When the reaction Hf(NMe2)4 → HfC8H24N4(H)* (in which the surface's O-H bond parts, with what it took from the surface in brackets; Hf(NMe2)4 = tetrakis(dimethylamido)hafnium) at a full inhibitor layer of benzotriazole (bound by benzotriazole + OH* → C6H4N3* + H2O; 4.2 per nm²) on amorphous HfO2 with 6.7 OH/nm² (lateral cell area 1.19 nm², under 10 Pa of gas) is calculated with transition-state theory on ωB97M-V//r²SCAN+rVV10 (remark: not checked against measurements; one patch of a glass that a learned potential made; the inhibitors move aside, over an unknown barrier; with estimated vibrations), the Arrhenius activation energy of the reaction from the adsorbed state (250 °C) is 2.21 eV, the log10 of the rate constant of the reaction from the adsorbed state in s⁻¹ (250 °C) is -11.4 and the log10 of the reaction probability per collision (250 °C) is -22.1.
We ran r²SCAN+rVV10 on trihydrido(trimethylamine)aluminium adsorbed on a full inhibitor layer of (dimethylamino)trimethylsilane (bound by SiMe3(NMe2) + H* → SiC3H9* + C2H7N; 2.8 per nm²), less one molecule per cell, on amorphous SiO2 with 4.1 OH/nm² (surface cell area 1.45 nm²) (remark: not checked against measurements; one patch of a glass that a learned potential made; the slab has a lower form) and found that its molecular adsorption energy (negative if bound) is -0.62 eV.